Simulation summary

Calculations on an O atom (neighbours Ga at 1.83 Å (which has 4 O), Ga at 1.88 Å (4 O), Zn at 2.07 Å (5 O); 3.77 Å from the defect) at an O vacancy (charge 0; the missing O was bonded to 1 In, 2 Ga and 1 Zn; nearest metals Zn at 1.5 Å, Ga at 1.7 Å, Ga at 2.3 Å, In at 2.4 Å and Ga at 3.7 Å) in amorphous InGaZnO4 of low density (5.53 g/cm³) with HSE06 on r²SCAN geometries (remark: such values missed their lab check; a learned potential made the glass) yield an oxygen-17 quadrupolar coupling C_Q of 5.12 MHz and an electric field gradient asymmetry parameter of 0.81.